Calculations on rock-salt ErAs with DFT (PBEsol) (remark: not the ground state) yield a net magnetic moment of 1.38 μB per atom. Calculations on KLaCrO3 (space group Imm2, no. 44) (on the lattice of KYCrO3) with DFT (r2SCAN) yield a net magnetic moment of 0.58 μB per atom.